Calculated properties

compound & symmetry & method & calculated smallest valence-to-conduction band separation at the same k-point [eV] \\
\hline
Li$_{4}$Zn$_{2}$Si$_{3}$ & I-4, #82 & r2SCAN & 0.84 \\
NiAl2O4 & Imma & PBE & 1.56 \\